Simulation summary

Calculations on a Ga-on-Al substitution complexed with a Zn-on-Al substitution (GaAl–ZnAl) in 2H-aluminum nitride (charge 0, spin 1/2, about Cs symmetry, nucleus: Al with 4 N at 1.87 to 1.90 Å, 1.9 Å from the atom with the most spin, mean of 2 alike) with DD-PBE0 on HSE06 geometries yield a ²⁷Al quadrupolar coupling constant of 4.84 MHz and an atomic spin population (Voronoi partitioning) of -0.002 electrons.
Calculations on a Se-on-O substitution (SeO) in corundum (alumina) (charge +1, spin 1/2, about C2 symmetry, nucleus: Al with 5 O at 1.75 to 2.11 Å and 1 Se at 2.18 Å, 2.18 Å from the atom with the most spin, mean of 2 alike) with HSE06 (remark: this charge is never the stable one) yield a ²⁷Al quadrupolar coupling constant of -12.9 MHz, an EFG asymmetry parameter η of 0.50, an atomic spin population (Voronoi partitioning) of -0.002 electrons, a s-orbital spin population in the atom's PAW sphere of -0.002 electrons, a site-projected net spin of p character (PAW sphere) of -0.003 electrons and a d-orbital spin population in the atom's PAW sphere of -0.001 electrons.